| crystal | space group | case | functional | calculated band gap [eV] | experiment |
|---|---|---|---|---|---|
| Zn<sub>2</sub>Rh<sub>3</sub>As | #164 | at the lattice parameters of Rh<sub>3</sub>Zn<sub>2</sub>Sb | WC | 0.00 | - |
| CsCuC2 | P4/mmm | on the lattice of RbCuC2 | PBEsol | 1.30 | - |
| C7H5F2NO | P21 | at 2 GPa | r2SCAN+D3(BJ)-ATM | 3.79 | - |
| Ti4MoWSe2Te10 | Cm | - | HSE06 | 0.00 | - |
| Sn2SiSe3S | Cm | Cm order with 56% unlike pairs | Hartree-Fock | 5.94 | - |
| GaSrBO<sub>4</sub> | #62 | - | GW (G₀W₀@r2SCAN) | 5.80 | - |
| WMnPb<sub>2</sub>O<sub>6</sub> | #12 | - | HSE06 | 2.12 | - |
| scheelite-type VYO<sub>4</sub> | #88 | P = 3 GPa | HSE06 | 4.50 | VYO4 (I41/amd) at ambient pressure: band gap = 3.5 eV (host of activated phosphor) |